formula	space group	case	functional	remark	m_e* [mₑ]	observed
ZnSnO3	R32	at 5 GPa	DFT-r2SCAN	-	0.23	-
Li2Sn2O5	Ccc2	+0.5% [010] uniaxial strain	PBE+D3(BJ)	-	0.43	-
gallium(II) selenide	C2/m	-	PBEsol+D3(BJ)	-	0.27	GaSe (phase not stated): electron mass = 0.5 m_e (in the basal plane, indirect-gap conduction band minimum)
strontium germanate	R32	15 GPa	DFT-PBE	-	0.38	-
CaIn2P2	P6_3/mmc	using the SrIn2P2 cell parameters	DFT-PBEsol	doubtful	0.06	-
Al4PAs3	Pmm2	-2.4% biaxial strain in the (001) plane	DFT-PBEsol	-	0.30	-
ordered LiTa0.5Nb0.5O3	R-3	-	DFT-r2SCAN	-	0.65	-
Ga6P4SbAs	Pm	(001) in-plane biaxial strain of -1.2%	DFT (LDA)	doubtful	0.08	-
germanium monosulfide	-	freestanding sheet, -1.2% equibiaxial in-plane strain	DFT-PBEsol	-	0.15	-
cubic caesium antimonide	-	-2% [110] uniaxial strain	DFT-PBE	-	0.15	-
Li2SrSnS4	I-42m	-	DFT-r2SCAN	-	0.67	-
SnHfO3	I4/m	-	DFT-PBEsol	-	0.41	-
ordered Al0.5In0.5N	Cm	(001) in-plane biaxial strain of +0.75%	DFT-PBEsol	-	0.16	-
delafossite copper indium oxide	-	-	DFT (LDA)	-	0.47	-
Ba3Zr2S7	I4/mmm	-2.4% biaxial strain in the (001) plane, other dimensions held	DFT-PBE	-	0.22	-
InScO3	Cm	on the lattice of InGaO3	DFT-PBEsol	-	0.36	-